Simulation summary

Interstitial Pt in 4H-SiC (P63mc) (net spin 1 μB at charge -1 and 0 μB at charge -2) was studied in HISS (remark: such values missed their lab check), where its emission width at 0 K (hole capture at charge -2) equals 0.45 eV.
A substitutional Sc impurity at the Si site in alpha-quartz silica (total magnetic moment 2 μB for q = +1 and 1 μB for q = 0, metastable configuration at q = +1) was studied in DD-r2SCAN (remark: the same atoms are lower as another defect; such values missed their lab check), where its emission width at 0 K (electron capture at charge +1) equals 0.78 eV.